When the Nb_Zr–Sc_Zr center in m-ZrO₂ (charge -1, spin 1/2, about C1 symmetry, nucleus: Zr with 7 O at 2.04 to 2.29 Å, 3.41 Å from the atom with the most spin) is calculated with PBEsol on HSE06 geometries (remark: hardly checked against measurements for such a metal; the isotropic part lacks core polarization), the axial ⁹¹Zr hyperfine coupling b (A∥ = a + 2b) is 0.94 MHz.